First-principles data

Si3N4 (amorphous, with F and NH, rearranged), one impact of a neutral 25 eV He atom, θ = 0°, impact point 0.1 Å from the uppermost Si atom, impact parameter 0.69 Å to an F at +0.6 Å and 0.10 Å to an Si at −0.8 Å relative to the top, T_s = 0 K, depth positive below the highest host atom, negative above by r2SCAN molecular dynamics (remark: one trajectory, not a mean; a learned potential made the glass) => kinetic energy of the slab (at 0.4 fs) 0.00 eV, kinetic energy of the slab (at 2.2 fs) 0.00 eV, kinetic energy of the slab (at 4.1 fs) 0.00 eV, kinetic energy of the slab (at 6.1 fs) 0.27 eV, kinetic energy of the slab (at 7.1 fs) 1.11 eV, kinetic energy of the slab (at 8.7 fs) 3.48 eV